compound, symmetry, theory, a-axis length [angstrom], c [angstrom]
ordered Hg0.5Zn0.5Te, P-4m2, PBE, 4.523, 6.450